Calculated properties

PW91 gives Co2Ni2GeSi3 in #6 (constrained to the Ir2Ni2GeSi3 lattice) a density of states N(E) averaged over approximately EF ± 0.2 eV of 0.415 states/eV per atom.
PBEsol gives InB3N2P2 in #38 a density of states N(E) averaged over approximately EF ± 0.2 eV of 0.135 states/eV per atom.
WC predicts that IrCoAl2 in P4/mmm has a density of states N(E) averaged over approximately EF ± 0.2 eV of 0.356 states/eV per atom and an average band velocity magnitude at EF of 3.474 10⁵ m/s.
PBEsol gives SnGe6Si in #160 (ε_biax = -1% in the (11-20) plane) a density of states N(E) averaged over approximately EF ± 0.2 eV of 0.028 states/eV per atom, a strain energy of 2.377 meV atom⁻¹ and an average in-plane normal stress (+ tensile, − compressive) of -1.494 GPa.
rev-vdW-DF2 predicts that CdPbPCl in P3m1 has a density of states N(E) averaged over approximately EF ± 0.2 eV of 0.248 states/eV per atom.
PBEsol gives LiPb in P4/mmm a density of states N(E) averaged over approximately EF ± 0.2 eV of 0.345 states/eV per atom, an average band velocity magnitude at EF of 13.36 10⁵ m/s, a VRH shear modulus G of 14.73 GPa, an aggregate Young's modulus Y (VRH) of 38.93 GPa, an elastic stiffness constant C44 of 17.32 GPa and a ν (Hill average) of 0.321.
PBE gives CuScO2 in #123 a density of states N(E) averaged over approximately EF ± 0.2 eV of 0.287 states/eV per atom and an average band velocity magnitude at EF of 5.356 10⁵ m/s.
LDA gives CuFeI4 in Cm a density of states N(E) averaged over approximately EF ± 0.2 eV of 1.202 states/eV per atom, a spin polarization near the Fermi level of -41.01 % and a maximum atom-resolved spin moment of 3.239 μB.
PW91 gives a freestanding sheet of HfZrVSe6 (+0.5% in-plane biaxial strain) a density of states N(E) averaged over approximately EF ± 0.2 eV of 0.658 states/eV per atom, a spin polarization near the Fermi level of 36.67 % and a maximum atom-resolved spin moment of 1.725 μB.
LAK gives Ni3In2Sb2 in C2/m (-1.5% biaxial strain in the (001) plane) a density of states N(E) averaged over approximately EF ± 0.2 eV of 0.398 states/eV per atom.
optB86b-vdW gives anyuiite (AuPb2) a density of states N(E) averaged over approximately EF ± 0.2 eV of 0.391 states/eV per atom.
revTPSS gives CSi9 in I-4m2 (remark: doubtful) a density of states N(E) averaged over approximately EF ± 0.2 eV of 0.046 states/eV per atom.